Simulation summary

crystal	functional	remark	closest Mn separation at the energetically most favourable adsorption site [Å]	vertical distance above the outermost atom of the clean surface, at the minimum-energy site [Å]	net atomic charge from Bader analysis at the most stable site [e]	unsigned Hirshfeld spin moment of the adatom in its ground-state adsorption site [Bohr magnetons]
single Co adatom on Mo(110) with Mn in a quarter of its top layer	GGA-PBEsol	the added element's arrangement is assumed	2.18	1.45	-0.34	1.27